* Ga2LaLu2 (I4/mmm, tetragonal): GGA-PBEsol bulk modulus B_0 62 GPa
* CrMo4 (I4/m, tetragonal): SevenNet-l3i5 (machine-learned potential) bulk modulus B_0 235 GPa
* EuNi3 (R-3m): r²SCAN bulk modulus B_0 82 GPa
* GdOSi (C2/m, monoclinic): MACE-MPA-0 (machine-learned potential) bulk modulus B_0 117 GPa
* Cl4CsH2Rb (I422, tetragonal): vdW-DF3-opt2 bulk modulus B_0 15 GPa
* Nb5Ru (P4/mmm, tetragonal): PET-MAD-S 1.6 (machine-learned potential) bulk modulus B_0 137 GPa
* AgAlS4Zn2 (I-42m, tetragonal): SevenNet-l3i5+D3(BJ) (machine-learned potential) bulk modulus B_0 76 GPa
* Au2Ga2HfSr (P-6m2, hexagonal): GGA-PBEsol bulk modulus B_0 85 GPa
* CuNiP2 (P-3m1, trigonal): PET-OMat-S (machine-learned potential) bulk modulus B_0 125 GPa
* CdO3V (Cmcm, orthorhombic): GGA-PBEsol bulk modulus B_0 104 GPa
* B2Ti2V (P4/mbm, tetragonal): GGA-PBEsol bulk modulus B_0 216 GPa
* BaNaNb2O6 (P4/mmm, tetragonal): GGA-PBEsol bulk modulus B_0 189 GPa
* MgYIr2Ga2 (P-3m1): GGA-PBEsol bulk modulus B_0 119 GPa
* Pd6SeTe3 (R3, rhombohedral): PET-OMat-S (machine-learned potential) bulk modulus B_0 82 GPa
* Al2Ga2N3P (P3m1, trigonal): PET-OMat-S (machine-learned potential) bulk modulus B_0 137 GPa
* AlGaPSb (Cc, monoclinic): PET-OMAD-S+D3(BJ) (machine-learned potential) bulk modulus B_0 69 GPa
* CdPb3Se3Te (R3m, rhombohedral): MACE-MPA-0 (machine-learned potential) bulk modulus B_0 45 GPa
* In2Al3Sb5 (I-4m2): PET-OMAD-S (machine-learned potential) bulk modulus B_0 45 GPa
* La2Zn3 (P-3m1, trigonal): GGA-PBEsol (remark: doubtful: two programs disagree under PBEsol) bulk modulus B_0 42 GPa
* Al6O12W (R-3, rhombohedral): SevenNet-0 (machine-learned potential) bulk modulus B_0 207 GPa
* Au3AlRh2S6 (C2/m): GGA-PBEsol bulk modulus B_0 108 GPa
* CoPt3Si8 (Cmmm, orthorhombic): PET-OMat-S (machine-learned potential) bulk modulus B_0 152 GPa
* MgPb3S5Sn (R3m, rhombohedral): GGA-PBEsol bulk modulus B_0 63 GPa
* CuGa5O8 (F-43m, cubic): GGA-PBEsol bulk modulus B_0 179 GPa